Relaxed structures from a DFT study of the reaction CH3CH2I* → CH2CH2I* + H* on Mo(110) precovered with 5.3 Br per nm²

They can include metastable forms and reference structures, such as a clean host or a free molecule. Learned potentials proposed many of the starting structures, and made any amorphous part.

A slab (Br6Mo64), relaxed in rev-vdW-DF2 with the first 32 atoms held:
70
Lattice="10.9074 0 0 -3.6358 10.2836 0 0 0 25" pbc="T T F"
Mo 0 0 6
Mo 2.727 0 6
Mo 5.454 0 6
Mo 8.181 0 6
Mo -0.909 2.571 6
Mo 1.818 2.571 6
Mo 4.545 2.571 6
Mo 7.272 2.571 6
Mo -1.818 5.142 6
Mo 0.909 5.142 6
Mo 3.636 5.142 6
Mo 6.363 5.142 6
Mo -2.727 7.713 6
Mo 0 7.713 6
Mo 2.727 7.713 6
Mo 5.454 7.713 6
Mo 0.909 1.285 8.226
Mo 3.636 1.285 8.226
Mo 6.363 1.285 8.226
Mo 9.089 1.285 8.226
Mo 0 3.856 8.226
Mo 2.727 3.856 8.226
Mo 5.454 3.856 8.226
Mo 8.181 3.856 8.226
Mo -0.909 6.427 8.226
Mo 1.818 6.427 8.226
Mo 4.545 6.427 8.226
Mo 7.272 6.427 8.226
Mo -1.818 8.998 8.226
Mo 0.909 8.998 8.226
Mo 3.636 8.998 8.226
Mo 6.363 8.998 8.226
Mo 5.469 0.005 10.421
Mo 7.257 2.567 10.421
Mo 2.72 0.008 10.479
Mo 10.895 0.012 10.456
Mo -0.902 2.564 10.478
Mo 1.829 2.56 10.458
Mo 4.527 2.587 10.477
Mo -1.815 5.13 10.451
Mo 0.911 5.143 10.48
Mo 6.348 5.143 10.474
Mo 3.619 5.152 10.466
Mo -0.003 7.725 10.452
Mo 2.741 7.713 10.473
Mo 5.47 7.703 10.468
Mo 8.178 7.712 10.482
Mo 4.562 10.268 10.476
Mo 3.736 1.238 12.576
Mo 6.362 1.286 12.61
Mo 8.991 1.333 12.574
Mo 0.057 3.835 12.567
Mo 5.515 3.833 12.562
Mo 7.301 6.39 12.579
Mo 1.79 6.463 12.579
Mo -1.879 9.025 12.569
Mo 3.574 9.022 12.561
Mo 0.907 1.284 12.726
Mo 2.725 3.861 12.731
Mo 8.166 3.883 12.659
Mo -0.908 6.428 12.735
Mo 4.544 6.425 12.724
Mo 0.921 8.972 12.66
Mo 6.364 8.996 12.731
Br 10.133 0.559 14.768
Br 2.589 2.014 14.765
Br -1.226 4.576 14.753
Br 2.876 5.664 14.793
Br 6.212 7.191 14.791
Br -0.597 8.28 14.752
